Crystal	Symmetry	System	Method	Remark	Result
cubic BAs	F-43m	Er on B's site, with the pure elements as reservoirs	HSE06	the guest's 4f shell is frozen; not checked against measurements	formation energy for EF in the middle of the band gap 3.94 eV; lowest-formation-energy charge state at midgap 0.00 e; formation energy at the VBM for charge state +2 3.14 eV; formation energy at the VBM for charge state 0 3.94 eV
ordered Mg0.25Zn0.75Se	P-43m	Mg-site Ga (GaMg), ordered alloy, elemental reference states for all atomic chemical potentials	rev-vdW-DF2 with HSE06 band edges	not checked against measurements	formation energy for EF in the middle of the band gap 1.23 eV; lowest-formation-energy charge state at midgap 1 e
cubic SrTiO3	Pm-3m	Re on Ti's site, in the growth that favours it most, with chemical potentials relative to the elements of 0 eV for Re and -5.42 eV for Ti	r2SCAN with HSE06 band edges	not checked against measurements	formation energy for EF in the middle of the band gap -2.09 eV
rhombohedral BaTiO3	R3m	Se on O's site, with the pure elements as reservoirs	rev-vdW-DF2 with HSE06 band edges	not checked against measurements	formation energy for EF in the middle of the band gap 5.68 eV; lowest-formation-energy charge state at midgap 0.00 e
ordered In0.125Al0.875N	Cm	Au in an interstitial position (Au(i)), ordered alloy, elemental reference states for all atomic chemical potentials	rev-vdW-DF2 with HSE06 band edges	a lower state may be missing; not checked against measurements	formation energy for EF in the middle of the band gap 6.29 eV; lowest-formation-energy charge state at midgap 1 e
rhombohedral LaAlO3	R-3c	interstitial Au, with the pure elements as reservoirs	r2SCAN with HSE06 band edges	a lower state may be missing; not checked against measurements	formation energy for EF in the middle of the band gap 9.41 eV; lowest-formation-energy charge state at midgap 1 e
wurtzite CdS	P63mc	Pt on Cd's site, with the pure elements as reservoirs	rev-vdW-DF2 with HSE06 band edges	not checked against measurements	formation energy for EF in the middle of the band gap 2.89 eV; lowest-formation-energy charge state at midgap 0.00 e
α-germanium selenide	-	Ge-site vanadium, μi = μi(pure element) for every species	rev-vdW-DF2 with HSE06 band edges	not checked against measurements	formation energy for EF in the middle of the band gap 0.38 eV; lowest-formation-energy charge state at midgap 0.00 e
luzonite-type Ga0.75Al0.25As	-	Al-site Li (LiAl), ordered alloy, elemental reference states for all atomic chemical potentials	HSE06	not checked against measurements	formation energy for EF in the middle of the band gap 1.26 eV; lowest-formation-energy charge state at midgap -2 e; formation energy at the VBM for charge state -2 2.93 eV
ordered In0.25Al0.75P	P-43m	W in an interstitial position (W(i)), ordered alloy, elemental reference states for all atomic chemical potentials	r2SCAN with HSE06 band edges	a lower state may be missing; not checked against measurements	formation energy for EF in the middle of the band gap 4.36 eV; lowest-formation-energy charge state at midgap 1 e
ordered Ga0.875Al0.125As	F-43m	Ga-site Li (LiGa), ordered alloy, 24g site, 4 As nearest neighbours at a mean 2.46 Å, elemental reservoirs	r2SCAN with HSE06 band edges	not checked against measurements	formation energy for EF in the middle of the band gap 0.75 eV; lowest-formation-energy charge state at midgap -2 e
Al3YN4	Cm	Al-site Be (BeAl), chemically ordered alloy, 2a site, 4 N neighbors, mean bond length 1.92 Å, elemental reservoirs	rev-vdW-DF2 with HSE06 band edges	not checked against measurements	formation energy for EF in the middle of the band gap 2.14 eV; lowest-formation-energy charge state at midgap -1 e
2H-MoTe2	P63/mmc	Ge on Mo's site, with the pure elements as reservoirs	r2SCAN+rVV10 with HSE06 band edges	not converged with the cell's size; not checked against measurements	formation energy for EF in the middle of the band gap 3.07 eV; lowest-formation-energy charge state at midgap 0.00 e
HfZrO4	P-1	Li on Hf's site, an ordered alloy, with the pure elements as reservoirs	r2SCAN with HSE06 band edges	not checked against measurements	formation energy for EF in the middle of the band gap 7.42 eV; lowest-formation-energy charge state at midgap -3 e
stibnite antimony trisulfide	Pnma	Sb-site Ca (CaSb), substitutional on Wyckoff site 4c, surrounded by 6 sulfur atoms at a mean 2.84 Å, atoms taken from and returned to the pure elements	HSE06	a lower state may be missing; not checked against measurements	formation energy for EF in the middle of the band gap -3.88 eV; lowest-formation-energy charge state at midgap -1 e; formation energy at the VBM for charge state +1 -4.03 eV; formation energy at the VBM for charge state -1 -2.96 eV
rhombohedral bismuth telluride	-	Mn in an interstitial position (Mn(i)), μi = μi(pure element) for every species	r2SCAN+rVV10 with HSE06 band edges	a lower state may be missing; not checked against measurements	formation energy for EF in the middle of the band gap -0.37 eV; lowest-formation-energy charge state at midgap 2 e
CdI2-type hafnium disulfide	-	Co in an interstitial position (Co(i)), μi = μi(pure element) for every species	r2SCAN+rVV10 with HSE06 band edges	a lower state may be missing; not checked against measurements	formation energy for EF in the middle of the band gap -0.28 eV; lowest-formation-energy charge state at midgap 1 e
ordered In0.5Al0.5P	P-4m2	Al-site Pb (PbAl), μi = μi(pure element) for every species	HSE06	not checked against measurements	formation energy for EF in the middle of the band gap 2.40 eV; lowest-formation-energy charge state at midgap 1 e; formation energy at the VBM for charge state +1 1.26 eV; formation energy at the VBM for charge state 0 2.72 eV; formation energy at the VBM for charge state -1 4.52 eV
B3 aluminum phosphide	-	Al-site Pt (PtAl), μi = μi(pure element) for every species	r2SCAN with HSE06 band edges	not checked against measurements	formation energy for EF in the middle of the band gap 2.64 eV; lowest-formation-energy charge state at midgap 0.00 e
ordered AlSb0.5As0.5	P-4m2	As-site Cl (ClAs), ordered alloy, elemental reference states for all atomic chemical potentials	rev-vdW-DF2 with HSE06 band edges	not checked against measurements	formation energy for EF in the middle of the band gap 0.55 eV; lowest-formation-energy charge state at midgap 0.00 e
ordered Mg0.5Zn0.5O	Pmc2_1	Mg-site Ru (RuMg), ordered alloy, elemental reference states for all atomic chemical potentials	HSE06	a hybrid suits this metal reservoir poorly; not checked against measurements	formation energy for EF in the middle of the band gap 5.43 eV; lowest-formation-energy charge state at midgap 1 e; formation energy at the VBM for charge state +3 1.44 eV; formation energy at the VBM for charge state +2 1.73 eV; formation energy at the VBM for charge state +1 3.50 eV; formation energy at the VBM for charge state 0 6.24 eV
2H-molybdenum diselenide	P6_3/mmc	Mn in an interstitial position (Mn(i)), μi = μi(pure element) for every species	rev-vdW-DF2 with HSE06 band edges	a lower state may be missing; not checked against measurements	formation energy for EF in the middle of the band gap 1.96 eV; lowest-formation-energy charge state at midgap 2 e
cubic scandium oxide	Ia-3	Ar in an interstitial position (Ar(i)), μi = μi(pure element) for every species	HSE06	a lower state may be missing; not checked against measurements	formation energy for EF in the middle of the band gap 5.90 eV; lowest-formation-energy charge state at midgap 0.00 e; formation energy at the VBM for charge state 0 5.90 eV; formation energy at the VBM for charge state -1 11.14 eV; formation energy at the VBM for charge state -2 16.68 eV
Bi3SbTe6	R-3m	Zn in an interstitial position (Zn(i)), ordered alloy, elemental reference states for all atomic chemical potentials	rev-vdW-DF2 with HSE06 band edges	a lower state may be missing; not checked against measurements	formation energy for EF in the middle of the band gap 0.23 eV; lowest-formation-energy charge state at midgap 2 e
Dy2O3	Ia-3	Pt on Dy's site, on the 24d site with 6 O neighbours at a mean 2.28 Å, with the pure elements as reservoirs	r2SCAN with HSE06 band edges	the guest's 4f shell is frozen; not checked against measurements	formation energy for EF in the middle of the band gap 9.73 eV; lowest-formation-energy charge state at midgap -1 e
trigonal Te	P3121	Ge on Te's site, with the pure elements as reservoirs	HSE06	an unsure finite-size correction; not checked against measurements	formation energy for EF in the middle of the band gap 0.61 eV
ordered In0.25Al0.75As	P-43m	Al-site Ir (IrAl), ordered alloy, elemental reference states for all atomic chemical potentials	rev-vdW-DF2 with HSE06 band edges	not checked against measurements	formation energy for EF in the middle of the band gap 2.80 eV; lowest-formation-energy charge state at midgap 0.00 e
rhombohedral bismuth selenide	R-3m	Ti in an interstitial position (Ti(i)), μi = μi(pure element) for every species	rev-vdW-DF2 with HSE06 band edges	a lower state may be missing; not checked against measurements	formation energy for EF in the middle of the band gap -1.55 eV; lowest-formation-energy charge state at midgap 4 e
BiSbTe3	P2/m	Cr on Sb's site, an ordered alloy, with the pure elements as reservoirs	rev-vdW-DF2 with HSE06 band edges	an unsure finite-size correction; not checked against measurements	formation energy for EF in the middle of the band gap 0.22 eV; lowest-formation-energy charge state at midgap 0.00 e
zinc orthostannate (Zn2SnO4)	P4_122	B in an interstitial position (B(i)), μi = μi(pure element) for every species	rev-vdW-DF2 with HSE06 band edges	a lower state may be missing; not checked against measurements	formation energy for EF in the middle of the band gap -2.49 eV; lowest-formation-energy charge state at midgap 3 e
calcium fluoride (CaF2)	Fm-3m	Au in an interstitial position (Au(i)), μi = μi(pure element) for every species	r2SCAN with HSE06 band edges	a lower state may be missing; not checked against measurements	formation energy for EF in the middle of the band gap 5.27 eV; lowest-formation-energy charge state at midgap 1 e
MgZnSe2	P-4m2	Ag on Zn's site, an ordered alloy, with the pure elements as reservoirs	rev-vdW-DF2 with HSE06 band edges	not checked against measurements	formation energy for EF in the middle of the band gap 1.80 eV; lowest-formation-energy charge state at midgap -1 e